Computed values

- initially bare rutile TiO2(110), after adsorbing 0.9 HBr per nm², reaction HBr(g) → HBr(surface, split or whole), 1.15 nm² cell: HSE06//r2SCAN+rVV10 (remark: not checked against measurements; sensitive to the slab's thickness) average reaction energy from zero to this coverage -1.27 eV
- Cu2O(100) with 5.6 bridging OH/nm² (model of native copper oxide), HfCl4 adsorbed on a full inhibitor layer of butylphosphonic acid (bound by BuPO3H2 + OH* → PC4H10O3* + H2O; 5.6 per nm²), less one molecule per cell,, 1.43 nm² cell, gas at 10 Pa: transition-state theory on HSE06-D3(BJ)//r2SCAN+rVV10 (remark: not checked against measurements; the adsorbed precursor has a lower state, perhaps behind a barrier; the reference layer relaxed to a lower form; with estimated vibrations) log10(equilibrium coverage) of the molecularly adsorbed species at 250 °C, as a fraction of sites and with reactions neglected -7.7
- pristine W(110), reaction Hf(NMe2)4 → C8H23HfN4* + H* (by C-H scission; Hf(NMe2)4 = tetrakis(dimethylamido)hafnium) at a full inhibitor layer of hexamethyldisilazane (bound by SiMe3(NHSiMe3) → Si2C6H18N* + ½ H2; 2.0 per nm²), 1.48 nm² cell: rev-vdW-DF2//r2SCAN+rVV10 (remark: not checked against measurements; a product has no bond to the surface, and might desorb; the inhibitors move aside, over an unknown barrier) reaction energy with the products still adsorbed, referenced to the separated reactants 0.23 eV
- Mo2N (#141), carbon atoms randomly occupying nitrogen lattice sites, 3.1 per 100 lattice sites, or 9% of the N sites: PBEsol (remark: the perfect host distorts too; even the perfect host changes shape in PBEsol, so it may not keep this structure) typical C–C NN distance 4.78 Å, typical separation of C from its nearest N neighbour 2.82 Å, typical separation of C from its nearest Mo neighbour 2.09 Å, typical N–N NN distance 2.78 Å, typical separation of N from its nearest Mo neighbour 2.10 Å, typical Mo–Mo NN distance 2.75 Å